[HSE06+D3] silver gallium telluride AgGaTe2 (R3m, No. 160): heat of formation = -0.1 eV atom⁻¹ [expt.: AgGaTe2 (I-42d): formation enthalpy = -119.6 kJ/mol (298 K, EMF)]
[an optimally tuned hybrid with spin-orbit coupling] In2MgGeN4 (I-4, No. 82): theoretical electronic band gap = 2.2 eV